Computed values

amorphous InGaZnO4 (cooled at 3 K/ps), H atom (neighbours In at 1.79 Å (which has 3 O), Ga at 1.95 Å (4 O); nearest O at 2.27 and 2.58 Å) at an O vacancy holding one H (charge -1; as H on metal; the missing O was bonded to 3 In; nearest metals In at 1.9 Å, In at 1.9 Å, In at 2.0 Å, Zn at 2.9 Å and Ga at 3.5 Å); r2SCAN meta-GGA (remark: such values missed their lab check, which had only other elements; a learned potential made the glass; metals trap two of the electrons, and in HSE06 such forms are almost never as stable as charge +1; includes a lasting rearrangement of the glass); C_Q(²H) 0.052 MHz; asymmetry parameter η of the electric field gradient tensor 0.33